[r2SCAN] glassy InGaZnO4, O atom (neighbours Ga at 1.91 Å (which has 4 O), Zn at 1.93 Å (4 O), Zn at 2.13 Å (4 O), In at 2.18 Å (3 O); 2.52 Å from the defect) at an O vacancy (charge 0; the missing O was bonded to 3 In and 1 Zn; nearest metals In at 1.3 Å, In at 2.1 Å, Zn at 2.2 Å, In at 2.9 Å and Ga at 3.0 Å) (remark: such values missed their lab check; a learned potential made the glass): ¹⁷O QCC (C_Q) = 2.16 MHz, η_Q = 0.71